Simulation summary

compound  symmetry  case  functional  result
tetragonal ordered Mg0.5Cd0.5S  #122  -  DFT (r2SCAN)  formation energy -1.2 eV/atom
orthorhombic Ta3Se7  #59  no spin  r2SCAN+rVV10  volume 22 Å³/atom